Task: estimate the DFT (r2SCAN) result for tetragonal Hg2P4SiSn (I-4) (using the Hg2GeSiP4 cell parameters).
Answer: bulk elastic modulus 101 GPa

Q: What does PET-OMat-S (machine-learned potential) give for orthorhombic Al4CoNi2Ru (Amm2)?
A: The bulk elastic modulus is 170 GPa.

Task: estimate the rev-vdW-DF2 result for GaScN2 (P-3m1).
Answer: bulk elastic modulus 168 GPa

Task: estimate the vdW-DF-cx result for tetragonal FeNaP (P4/nmm).
Answer: bulk elastic modulus 58 GPa

Q: What does PET-OMat-S (machine-learned potential) give for trigonal Al3Ga2InN6 (P3m1)?
A: The bulk elastic modulus is 169 GPa.

Task: estimate the r2SCAN+rVV10 result for trigonal Hf2MoS8Ta (P3m1).
Answer: bulk elastic modulus 43 GPa

Task: estimate the MACE-MPA-0 (machine-learned potential) result for trigonal AlHf2MgNi4 (P-3m1).
Answer: bulk elastic modulus 146 GPa

Task: estimate the DFT (r2SCAN) result for tetragonal Ga4Hg3Sr2Zn (P-4m2).
Answer: bulk elastic modulus 54 GPa